DFT (PBEsol) run on Ru8Ge (I4/mmm) finished: average DOS within approximately ±0.2 eV of the Fermi level = 0.862 states/eV per atom
DFT (LDA) run on SnSb₃ (R3̄m, rhombohedral), +2% [112̄0] uniaxial strain, lateral dimensions fixed finished: average DOS within approximately ±0.2 eV of the Fermi level = 0.325 states/eV per atom
hybrid DFT (HSE06) run on Pt3Co3Ni4 (P3m1) finished: average DOS within approximately ±0.2 eV of the Fermi level = 0.345 states/eV per atom, spin polarisation in the vicinity of the Fermi level = -23.62 %, maximum spin magnetic moment on a single atom = 2.105 μB
DFT (PBEsol) run on Bi₂NiHf₆ (P6̄2m, hexagonal) finished: average DOS within approximately ±0.2 eV of the Fermi level = 0.606 states/eV per atom
WC run on MgGaB4 (P6/mmm) finished: average DOS within approximately ±0.2 eV of the Fermi level = 0.156 states/eV per atom
HSE12 run on Zn8Ge (I4/mmm) finished: average DOS within approximately ±0.2 eV of the Fermi level = 0.244 states/eV per atom
DFT (PBEsol) run on ordered Hf₀.₅Zr₀.₅S (Pmma, orthorhombic) finished: average DOS within approximately ±0.2 eV of the Fermi level = 0.366 states/eV per atom
PBEsol+SOC run on Co₅Ru₄ (I4/mmm, tetragonal) (remark: doubtful) finished: average DOS within approximately ±0.2 eV of the Fermi level = 1.379 states/eV per atom, maximum spin magnetic moment on a single atom = 0.726 μB, maximum absolute site-resolved orbital moment m_orb = 0.046 μB
DFT (r2SCAN) run on TaW₅ (P4/mmm, tetragonal) finished: average DOS within approximately ±0.2 eV of the Fermi level = 0.362 states/eV per atom
DFT (r2SCAN) run on AlCuTi₂ (P2₁/m, monoclinic), -2.4% [100] uniaxial strain finished: average DOS within approximately ±0.2 eV of the Fermi level = 0.685 states/eV per atom, strain-induced change in total energy = 3.755 meV per atom, uniaxial stress (tension positive) = -3.122 GPa
DFT (PBEsol) run on NbRh2Zn (I4/mmm), +5.4% shear strain between [001] and [110] finished: average DOS within approximately ±0.2 eV of the Fermi level = 0.389 states/eV per atom, mean Fermi speed = 5.519 10⁵ m/s, strain-induced change in total energy = 14.37 meV per atom, σ_shear = 5.913 GPa
r²SCAN+D3(BJ) run on V₂NbSi (Ama2, orthorhombic) finished: average DOS within approximately ±0.2 eV of the Fermi level = 1.140 states/eV per atom